At the MS0 level, Na3PS4 (Pmn21) (on the lattice of Na3PSe4) (remark: doubtful) shows a directional harmonic mean hole mass ⟨1/m<sub>h</sub>*⟩⁻¹ of 3.206 m_0.
According to hybrid DFT (HSE06), SiGe (P3m1) has a length of lattice vector a of 3.919 Å, a unit-cell edge length c of 12.85 Å, a density of 3.914 g/cm^3 and an average distance from each atom to its closest neighbor of 2.386 Å.
At the HSEsol+SOC level, Ta<sub>2</sub>Cr (I4/mmm) (uniaxially strained by -0.5% along [110]) shows a theoretical energy gap of 0.00 eV.
According to hybrid DFT (HSE06), Pb2Cd2SnS5 (I4mm) (-1% biaxial strain in the (110) plane) has a length of lattice vector a of 4.084 Å, a unit-cell edge length c of 28.50 Å, a density of 6.417 g/cm^3, an average distance from each atom to its closest neighbor of 2.662 Å, a shortest Sn nearest-neighbour distance of 2.615 Å and a maximum first-shell bond length around tin of 3.438 Å.
At the DFT-PBEsol level, Pd<sub>4</sub>NiAuSn<sub>2</sub> (Pmmm) (constrained to the Pd<sub>4</sub>NiCuSn<sub>2</sub> lattice) shows a theoretical energy gap of 0.00 eV.
At the MEAM (force field) level, Co<sub>2</sub>Pt (Cmcm) (uniaxially strained by -3.6% along [100]) shows an energy difference ΔE with respect to the unstrained lattice of 11.15 meV per atom and an applied uniaxial stress (σ > 0 for tension) of -8.114 GPa.
At the SevenNet-l3i5 (machine-learned potential) level, FePd2Rh (I-4m2) (remark: without LO-TO splitting) shows a highest phonon wavenumber at q = 0 (without LO–TO splitting) of 204 cm-1.
At the HSE06+D3 level, Zr<sub>2</sub>PtS<sub>6</sub> (P-31m) shows a theoretical energy gap of 2.07 eV.
According to DFT (r2SCAN), ordered Cu<sub>2</sub>ZnSi<sub>0.5</sub>Ge<sub>0.5</sub>S<sub>4</sub> (C2) has a directional harmonic mean hole mass ⟨1/m<sub>h</sub>*⟩⁻¹ of 0.704 m_0.
According to DD-RSH-CAM, Ga3Se2S (P3m1) (+0.75% biaxial strain in the (0001) plane) (remark: doubtful: the cell may not be fully relaxed) has a theoretical energy gap of 1.92 eV.
At the HSE03 level, CsCl-type PtTi (under 16 GPa pressure) shows a theoretical energy gap of 0.00 eV.
According to DFT-PBEsol, ordered Hf<sub>0.25</sub>Zr<sub>1.75</sub>N<sub>2</sub>O (Imm2) has a ΔH<sub>f</sub> of -2.19 eV/atom.